Computed values

Crystal; System; Method; Remark; Result
vacuum-separated ZrO₂ (1̄11) slab containing 6 cation layers and constructed from the monoclinic structure (space group P21/c); bare, doped with 1 La for Zr and 1 interstitial H per 44 Å² cell, dopants in the second cation layer; PBEsol on r2SCAN+rVV10 geometries; not checked against measurements; "dopant solution energy (H₂O and hexagonal La₂O₃ consumed, monoclinic ZrO₂ formed) 0.592 eV per La; doping-induced shift of the dopant-side vacuum level relative to the far-side vacuum level 0.57 eV"
vacuum-separated HfO₂ (1̄11) slab containing 6 cation layers and constructed from the monoclinic structure (space group P21/c); bare, doped with 2 La for Hf and 1 O vacancy per 44 Å² cell, dopants in the middle layers; one-shot HSE06 on r2SCAN+rVV10 orbitals and geometries; not checked against measurements; solution energy (hexagonal La₂O₃ consumed, monoclinic HfO₂ formed) 1.082 eV per La
a free-standing (101) film of 6 cation layers cut from tetragonal (P42/nmc) Hf0.5Zr0.5O2; indexed on a 3.6 × 3.6 × 5.2 Å cell, Hf and Zr in alternate planes, bare, doped with 1 La for Hf and 1 interstitial H per 45 Å² cell, dopants in the outermost cation layer; PBEsol on r2SCAN+rVV10 geometries; not checked against measurements; "dopant solution energy (H₂O and hexagonal La₂O₃ consumed, monoclinic HfO₂ formed) -2.348 eV per La; doping-induced shift of the dopant-side vacuum level relative to the far-side vacuum level -1.20 eV"